First-principles data

Within DD-r²SCANH with spin-orbit coupling, BiScO₄ (space group P2/c, No. 13) is found to have a calculated band gap of 3.1 eV.
The (0 1 0) face of Cs₂(O₂)Br (space group C2/m, No. 12) was studied in r²SCAN+rVV10, where its surface energy equals 0.2 J/m².
Within r²SCAN, Sc₃NbPd₁₂ (space group Im3̄m, No. 229) is found to have a shear modulus of 82 GPa and a Young's modulus of 212 GPa.
Mn₃Co₄Ge (space group I4/mmm, No. 139) was studied in r²SCAN, where its volume equals 12 Å³ per atom.
The (1 1 2̄) face of NbI₃Cl (space group C2/m, No. 12) was studied in r²SCAN+rVV10, where its surface energy equals 0.2 J/m².
The (1 0 0) face of Ag₂HgGeS₄ (space group Pna2₁, No. 33) was studied in r²SCAN, where its surface energy equals 0.2 J/m².
HfBi (space group Cmcm, No. 63) was studied in r²SCAN, with independent particles, where its film's extinction coefficient k at 365 nm equals 2.69 and its film's refractive index n at 365 nm equals 3.18.
Sc₂ZnGa₅ (space group Pbam, No. 55) was studied in r²SCAN, where its net moment equals 0.0 μB per atom.
delafossite YCuO2 (space group R-3m) was studied in HSE06, where its net moment equals 0.0 μB per atom.
Ag₂CdO₄ (space group I4₁/amd, No. 141) was studied in HSE06, on the structure from r²SCANh, of the electrons alone, at long wavelengths, where its refractive index in HSE06 equals 2.382 and its birefringence in HSE06 equals 0.780.
Within r²SCAN, Co3B2 (space group P4/mbm) is found to have an energy of formation of -0.1 eV per atom.
AgGa2AsTe2 (space group I-4m2) was studied in r²SCAN+rVV10, where its density equals 5.83 g/cm³, its energy above competing phases equals 38 meV/atom and its cohesive energy equals 3.19 eV/atom.
Within r²SCAN+rVV10, BiNiTe (space group Pmn21) is found to have a volume of 23 Å³ per atom.
Within HSE06, NiSnBr6 (space group P-31c) is found to have a calculated band gap of 3.0 eV.
The (1 1 4) face of In₄PbBi₃ (space group I4/mcm, No. 140) was studied in r²SCAN, where its surface energy equals 0.3 J/m².
Within HSEsol, Tl2SeBr2Cl4 (space group I4/m) is found to have an energy of formation of -0.6 eV per atom.